DFT results

rev-vdW-DF2 run on ALD surface step NH3* + O* → NH2* + OH* on Ru(0001) with 7.9 nm⁻² of preadsorbed O, 1.02 nm² cell (remark: this method missed its lab check on clean surfaces' barriers; no saddle was found on the path) finished: energy of the highest point on the proposed reaction path with respect to the isolated adsorbed products = 0.48 eV, change in energy of the proposed path's highest point on going from the clean to the covered surface, both measured from the gas = 0.69 eV